DFT results

PBEsol on HSE06 geometries run on wurtzite AlN, Y_Al–Si_Al complex, charge 0, spin 1/2, about C1 symmetry, nucleus: Si with 4 N at 1.76 to 1.87 Å, part of the defect and with the most spin (remark: the isotropic part lacks core polarization) finished: ²⁹Si isotropic hyperfine coupling constant = -101 MHz, anisotropic ²⁹Si hyperfine constant b (A∥ = a + 2b) = -15.6 MHz
HISS run on oxygen interstitial close to the amorphous SiO₂/amorphous InGaZnO₄ interface, 5.7 Å inside amorphous InGaZnO₄ from interface 1, coordinated by 1 In, 1 O and 1 Zn in the +2 charge state and by 2 Ga, 1 In and 1 Zn in the -2 state (remark: one site in one model; the defect moves or rebonds away from this site; not converged with the cell's size; an unsure charge correction; its depth differs with its charge; the same calculation in HSE06 missed its lab check) finished: (+2/0) charge transition level above the VBM of amorphous InGaZnO₄ = 1.79 eV